First-principles data

We ran HISS on oxygen vacancy near the a-Al2O3/a-InGaZn4O7 interface (a-InGaZn4O7 side, 2.6 Å from interface 2, site with 3 In nearest neighbors) (remark: one site in one model; shallow levels aren't counted; a lower structure may be missing) and found that its q(EF = E_VBM), a-InGaZn4O7 is 2 e and its stable charge state with the Fermi level at the conduction band minimum of a-InGaZn4O7 is 0.00 e.
We ran DFT-HSE06 on V_O–S complex near the a-HfO2/a-InGaZn4O7 interface (0.2 Å from interface 1 on the amorphous HfO2 side) (remark: one site in one model; shallow levels aren't counted; includes a wider rearrangement of the stack) and found that its q(EF = E_VBM), a-InGaZn4O7 is 4 e and its stable charge state with the Fermi level at the conduction band minimum of a-InGaZn4O7 is 0.00 e.